Computed values

According to PBEsol, Si-site Ga in Ge₄SiSn₃ (space group #156) (1 in 4) has a mean density of states in a window of roughly ±0.4 eV centred on E_F of 0.133 states/eV per atom.
According to LDA, neutral Mn on the Ni site in MnNiP (space group #189) (27-atom cell) has a mean density of states in a window of roughly ±0.4 eV centred on E_F of 0.609 states/eV per atom, a spin polarisation of the electronic states near the Fermi level of -37.70 %, a total magnetization of the cell of 24.05 Bohr magnetons and a largest single-site spin moment (m_max) of 2.846 Bohr magnetons.
At the r²SCAN level, Ti-site Bi in HfN₄Ti₂Zr (space group #2) (1 in 8) shows a mean density of states in a window of roughly ±0.4 eV centred on E_F of 0.367 states/eV per atom.
At the PBEsol level, CoNiSi₂ (space group #31) (under -1.5% of biaxial strain in the (100) plane (on the ordered crystal's own axes)) shows a mean density of states in a window of roughly ±0.4 eV centred on E_F of 0.320 states/eV per atom.
At the LDA level, GeSi₃ (space group #9) shows a mean density of states in a window of roughly ±0.4 eV centred on E_F of 0.135 states/eV per atom and a mixing energy relative to Si and Ge in the Ia3̄ structure of 11.01 meV atom⁻¹.
According to r2SCAN+rVV10, neutral S on the Se site (next to 3 Sc) in S₂ScSe₂V (space group #156) (24-atom cell) has a mean density of states in a window of roughly ±0.4 eV centred on E_F of 0.364 states/eV per atom, a spin polarisation of the electronic states near the Fermi level of 11.20 %, a total magnetization of the cell of 3.445 Bohr magnetons and a largest single-site spin moment (m_max) of 0.935 Bohr magnetons.
According to LDA, B₄ScTa (space group #47) has a mean density of states in a window of roughly ±0.4 eV centred on E_F of 0.117 states/eV per atom.
According to PBEsol, Mg2CdAg3 (space group P-3m1) has a mean density of states in a window of roughly ±0.4 eV centred on E_F of 0.276 states/eV per atom.
At the RPBE level, S-site As (site 3 of 3) in MoS₃SeTa (space group #156) (16.7% As) (remark: doubtful: the average over energy may be far from the value at the Fermi level itself, and can even change the other way) shows a mean density of states in a window of roughly ±0.4 eV centred on E_F of 0.384 states/eV per atom.
According to PBEsol, CaGa₂GeTe (space group #186) has a mean density of states in a window of roughly ±0.4 eV centred on E_F of 0.113 states/eV per atom.
According to PBEsol, a 2D form of S₃TeZr₂ (remark: doubtful) has a mean density of states in a window of roughly ±0.4 eV centred on E_F of 0.153 states/eV per atom.
According to r²SCAN, Fe-site Co in B27 BFe (25% Co) has a mean density of states in a window of roughly ±0.4 eV centred on E_F of 0.597 states/eV per atom, a spin polarisation of the electronic states near the Fermi level of -31.75 %, a total magnetization of the cell of 5.078 Bohr magnetons and a largest single-site spin moment (m_max) of 1.931 Bohr magnetons.
According to PBE, C-site B (next to 3 Nb and 3 Ta) in C₅NbTa₂Ti₂ (space group #160) (6.67% B) has a mean density of states in a window of roughly ±0.4 eV centred on E_F of 0.295 states/eV per atom.
According to TPSS, Si-site Ga (site 1 of 2) in Fe₃Mn₃Si₂ (space group #187) (25% Ga) has a mean density of states in a window of roughly ±0.4 eV centred on E_F of 0.884 states/eV per atom, a spin polarisation of the electronic states near the Fermi level of 2.97 %, a total magnetization of the cell of 18.45 Bohr magnetons and a largest single-site spin moment (m_max) of 1.586 Bohr magnetons.
According to PBEsol, N-site C (site 1 of 3) in Hf₃N₄Zr (space group #47) (25% C) has a mean density of states in a window of roughly ±0.4 eV centred on E_F of 0.276 states/eV per atom.
At the PBE level, NaO₃ (space group #140) (remark: doubtful) shows a mean density of states in a window of roughly ±0.4 eV centred on E_F of 0.555 states/eV per atom.